PtCaSb in No. 62, r2SCAN-relaxed structure, b < a < c by HSE06 + Boltzmann transport with a constant mean free path (remark: not checked against measurements) → transverse orbital magnetoresistance ratio averaged over three axes for field times mean free path of 100 T nm 1.8 %, transverse orbital magnetoresistance ratio averaged over three axes for field times mean free path of 1000 T nm 45 %, relative resistivity change from orbital motion in a longitudinal magnetic field, averaged over three axes at Bℓ = 100 T nm 0.99 %, relative resistivity change from orbital motion in a longitudinal magnetic field, averaged over three axes at Bℓ = 1000 T nm 22 %
*CH3CH2CH2CH2 → *CH3CH2CH2CH + *H on Al3Ti(110) (Al-terminated) by harmonic transition-state theory on RPBE//rev-vdW-DF2 → decadic logarithm of the forward rate coefficient in s⁻¹ at 200 °C 0.4, decadic logarithm of the forward rate coefficient in s⁻¹ at 300 °C 2.6, decadic logarithm of the forward rate coefficient in s⁻¹ at 400 °C 4.1, log10 of the site-normalized backward rate constant in s⁻¹ at unit coverages, 300 °C 6.9
monoclinic HfO2 in P21/c, Si on Hf's site next to Sr on Hf's site, charge -2, C1 symmetry, local vibrational mode: the highest of 3, mainly a stretch of O-Si by r2SCAN (remark: its lab check passed, but had no case like this) → harmonic wavenumber 986 1/cm, harmonic LVM frequency ω with ³⁰Si instead of ²⁸Si as the defect Si atom 981 1/cm, ω_harm (¹⁶O→¹⁸O, one O at 1.62 Å from defect Si) 945 1/cm
Ru(0001), with a quarter layer of O in hcp hollows (2×2), Si atom (in C2H6NSi; bonded to N, and to 3 Ru of the surface) of reacted SiH3(NMe2) (split into C2H7NSi (on Ru) and 2 × H (on Ru)), coverage 0.99 per nm² by r²SCAN+rVV10 (remark: other products may be lower) → internuclear distance of the silicon-nitrogen bond 1.68 Å, length of the shortest bond from silicon to surface ruthenium 2.33 Å, maximum Si–Ru bond distance to the substrate 2.34 Å, height above the topmost non-hydrogen atom of the adsorbate-free surface 0.6 Å
polar orthorhombic Hf0.5Zr0.5O2 (space group 29) with cation-site Pb at 3.12% and compensating O vacancies on 1.56% of the O sublattice, zero stress, one Zr16Hf15PbO63 SQS supercell, best unconstrained minimum-energy path found for switching 32 f.u. by r²SCAN+rVV10 (remark: not checked against measurements; the saddle is unconfirmed) → ferroelectric switching barrier 48.0 meV per formula unit
O at an interstitial site in amorphous In-Ga-Zn oxide (In:Ga:Zn = 3:2:1 at. ratio), at a site where it rests at charge 0 as a peroxide ion, with O bonded to In at 2.14 Å, In at 2.14 Å, and O bonded to Zn at 1.96 Å, In at 2.24 Å, Zn at 2.30 Å by HSE06 (remark: a learned potential made the glass; not checked against measurements, and a related check on crystals missed; the RPA puts such levels lower in energy; one site in one model) → transition level (0/2-) below Ec 1.06 eV
SrAu3Al2 in Pnma, r2SCAN structure, axes b < c < a by PBEsol + Boltzmann transport with a constant mean free path (remark: the same calculation in r2SCAN missed its lab check) → effective carrier density derived from the magnitude of the averaged Hall coefficient at 295 K 1.55 ×10²² cm⁻³, Hall mobility per nm of mean free path at 295 K 1.87 cm²/Vs
Cu(C2H3O2)2⁻ (aq), linear, singlet, ligand bound by 2 carboxyl O; ligand, in any protonation state: acetate by B3LYP-D4/C-PCM with no outer waters → highest harmonic vibrational frequency 3160 1/cm
Si0.5Ge0.5(100)-(2×1):H surface (one H per dimer atom), reaction Si-H* + HfCl4 → Si-HfCl3* + HCl (ligand exchange on a hydrogen-ended surface), in-plane supercell area 1.22 nm² by r²SCAN+rVV10 (remark: one random arrangement of the alloy) → ΔE_ZPE of the intrinsic activation barrier (adsorbed state → TS) -0.06 eV, ZPE correction to the transition state energy, referenced to the separated reactants -0.06 eV, change in zero-point energy on adsorption, before reaction 0.01 eV, zero-point correction to ΔE_rxn, from the separated reactants to the separated products -0.04 eV
Co (cobalt) in No. 225, O at a vacancy trap site, 1 bar O2 atmosphere, ferromagnetic host with equilibrium vacancy content, ignoring any compound formation by PBEsol on rescaled RPBE geometries (remark: not checked against measurements) → log₁₀ solubility of O (O/host atomic ratio) at 100 °C -11.3, log₁₀ solubility of O (O/host atomic ratio) at 400 °C -7.9, log₁₀ solubility of O (O/host atomic ratio) at 800 °C -6.3
gaseous Ta(SH), name: (sulfanyl)tantalum by ωB97M-V//ωB97X-D3(BJ) (remark: the singlet is spin-contaminated, so the true gap is probably about twice this; a ground state's spin is unsure) → S–T gap E_singlet − E_triplet (without ZPVE) 0.31 eV
gas-phase reaction CH2CHNH2 → CH2CH + NH2 by r²SCAN+rVV10//PBE0-D3(BJ) (remark: not checked against measurements) → reaction enthalpy at 298 K 407.3 kJ/mol
dissociative attachment process e + CF2Cl2 → F + CFCl2⁻ in the gas phase by ωB97M-V//ωB97X-D3(BJ) (remark: not checked against measurements) → Eth (thermochemical, 0 K) 2.88 eV
dissociation of adsorbed CH2NH2 into adsorbed CH2NH and H on the Hf/N-terminated HfN(100) surface by harmonic transition-state theory on RPBE//rev-vdW-DF2 (remark: the program warned about an electronic state; the barrier may be too low, as DFT didn't follow the whole path) → decadic logarithm of the forward rate coefficient in s⁻¹ at 200 °C 0.8, decadic logarithm of the forward rate coefficient in s⁻¹ at 300 °C 2.9, decadic logarithm of the forward rate coefficient in s⁻¹ at 400 °C 4.3, log10 of the site-normalized backward rate constant in s⁻¹ at unit coverages, 300 °C -1.2
amorphous In-Ga-Zn-O (In:Ga:Zn = 3:1:2), O atom (of those within 4 Å) whose 1s level changes most at an O vacancy (charge +2) by r²SCAN with half a core hole (remark: such values missed their lab check; a learned potential made the glass; some sites include a lasting rearrangement of the glass) → shift of the intensity-weighted mean energy of the oxygen K-edge absorption from the same atom's defect-free value, averaged across 16 sites -0.06 eV, first-moment (centroid) shift ΔE of the O K-edge absorption versus the same atom in the defect-free host, lowest of 16 sites -0.39 eV, shift in the center of gravity of the O K-edge absorption spectrum relative to the same atom in the defect-free structure, highest value among 16 sites 0.43 eV, spread (1 s.d.) of the shift in the centre of gravity of the O K-edge absorption among 16 sites 0.21 eV
gaseous Mo(iPrCp)2, name: bis(isopropylcyclopentadienyl)molybdenum by r²SCAN-D4//ωB97X-D3(BJ) (remark: not checked against measurements) → EA (vertical) 0.33 eV, adiabatic EA 0.56 eV, anion VDE 0.68 eV